crystal	symmetry	method	result
ordered In₀.₅Al₀.₅S	I4/mcm	r²SCAN+rVV10	density 3.76 g/cm³; energy above competing phases 80 meV/atom; cohesive energy 4.07 eV/atom
Na₂Ba₂O₃ (sodium barium oxide)	R3̄m	r²SCAN+rVV10	density 4.89 g/cm³; energy above competing phases 4 meV/atom; cohesive energy 4.39 eV/atom
Ca3MoO6	R3	DFT-r2SCAN	density 3.91 g/cm³; energy above competing phases 28 meV/atom; cohesive energy 5.81 eV/atom
Sc2ZrTlP2S2	P63/mmc	DFT-r2SCAN	density 5.10 g/cm³; energy above competing phases 11 meV/atom; cohesive energy 5.17 eV/atom; states at Fermi level 0.19 per eV per atom
Cs₂Mg₃S₄ (cesium magnesium sulfide)	Ibam	r²SCAN+rVV10	density 3.13 g/cm³; energy above competing phases -25 meV/atom; cohesive energy 3.79 eV/atom
NiPtGe (nickel platinum germanide)	P4/nmm	DFT-r2SCAN	density 13.31 g/cm³; energy above competing phases -15 meV/atom; cohesive energy 5.11 eV/atom; states at Fermi level 0.13 per eV per atom
Zn₆Sc₅N₉ (zinc scandium nitride)	R3̄m	DFT-r2SCAN	density 5.43 g/cm³; energy above competing phases 10 meV/atom
Li6BaCa3P2N8	P-3m1	DFT-r2SCAN	density 3.36 g/cm³; energy above competing phases 34 meV/atom; cohesive energy 4.11 eV/atom